Crystal; Symmetry; Method; Magnetic moment per atom [Bohr magnetons per atom]
tetragonal tantalum molybdenum carbide (TaMo₄C); P4/mmm; r2SCAN meta-GGA; 0.00
monoclinic silver aluminum oxide (AgAl₃O₅); P2₁/c; r2SCAN meta-GGA; 0.00
TaTcOsGe; F-43m; r2SCAN+rVV10; 0.00
monoclinic CaSnC₂O₆; Pc; r2SCAN meta-GGA; 0.00
triclinic yttrium silver copper oxide (Y₂AgCuO₄); P1̄; r2SCAN meta-GGA; 0.00
monoclinic BeMgB₄C₄; Cm; r2SCANh; 0.00
monoclinic Cr₂O₅P; C2/c; r2SCAN+U; 0.00
tetragonal chromium hafnium oxide (CrHfO₅); P4₁2₁2; r2SCAN+rVV10; 0.00
monoclinic Bi₄O₆S₄; Cm; r2SCAN+rVV10; 0.00
monoclinic barium copper zirconium nitride (Ba₂CuZrN₃); C2/m; r2SCAN meta-GGA; 0.00
monoclinic cadmium tin arsenide (CdSn₂As₂); C2; r2SCAN+rVV10; 0.00
orthorhombic Ir₃Cu₅ intermetallic; Cmmm; r2SCAN meta-GGA; 0.29